DFT results

formula; space group; functional; remark; result
fluorite-type PtIn2 (110)/cubic AlP (110) junction; -; r²SCAN+rVV10; -; "minimum atom–atom distance between film and substrate 2.48 angstrom; dipole-induced potential shift at the interface -0.358 eV"
ZrSe2/MoSeTe bilayer; -; r²SCAN+rVV10 with HSE06 band edges; "unreliable, as it has next to no gap; this method failed a lab check: barrier for holes"; valence band discontinuity ΔEv (positive if higher in MoSeTe) 0.796 eV
monoclinic Ta2O5 (100)/cubic MgAl2O4 (111) heterojunction; -; r²SCAN+rVV10 with HSE06 band edges; -; "valence band discontinuity ΔEv (positive if higher in Ta2O5) -1.02 eV; conduction band discontinuity ΔEc (positive if higher in Ta2O5) -3.61 eV"
orthorhombic Ba2PdF6 (100)/cubic InP (100) heterojunction; -; r²SCAN+rVV10 with HSE06 band edges; -; "valence band discontinuity ΔEv (positive if higher in Ba2PdF6) -2.96 eV; conduction band discontinuity ΔEc (positive if higher in Ba2PdF6) -0.316 eV"
trigonal HfSe2 (0001)/cubic Si (111) heterojunction, lattice match 2; -; r²SCAN+rVV10 with HSE06 band edges; -; "valence band discontinuity ΔEv (positive if higher in HfSe2) -0.128 eV; conduction band discontinuity ΔEc (positive if higher in HfSe2) -0.245 eV"
F-43m CdSe(100) on P4/nmm BiOI(001); -; r²SCAN+rVV10 with HSE06 band edges; -; "valence band discontinuity ΔEv (positive if higher in CdSe) 1.35 eV; conduction band discontinuity ΔEc (positive if higher in CdSe) 0.730 eV"
WSi2N4/SiH bilayer; -; HSE06 with r²SCAN's spin-orbit shift; -; "computed Eg(SiH) 2.91 eV; computed Eg(WSi2N4) 2.73 eV"
Ni2MnTe3; P21/m; r2SCAN; -; "density 6.58 g/cm^3; energy above the lowest-energy combination of other phases 47 meV atom⁻¹; cohesive energy Ec 3.51 eV/atom; N(EF) 0.64 per eV per atom"
cubic ZnSe (110)/cubic SrTe (100) heterojunction; -; r²SCAN+rVV10 with HSE06 band edges; -; "valence band discontinuity ΔEv (positive if higher in ZnSe) -0.658 eV; conduction band discontinuity ΔEc (positive if higher in ZnSe) -0.514 eV"
Pnma CaZrO3(100) on Fd-3m La2Zr2O7(110); -; r²SCAN+rVV10; -; "work of separation per unit area 1.06 J m⁻²; minimum atom–atom distance between film and substrate 2.15 angstrom; dipole-induced potential shift at the interface 0.308 eV"
rhombohedral RbLaO2 (10-14)/orthorhombic BaCl2 (001) heterojunction; -; r²SCAN+rVV10 with HSE06 band edges; -; "valence band discontinuity ΔEv (positive if higher in RbLaO2) 1.52 eV; conduction band discontinuity ΔEc (positive if higher in RbLaO2) 0.0185 eV"
MnFe2Co3; P4/mmm, no. 123; r2SCAN; -; "density 8.25 g/cm^3; energy above the lowest-energy combination of other phases 2 meV atom⁻¹; cohesive energy Ec 4.68 eV/atom; N(EF) 0.15 per eV per atom"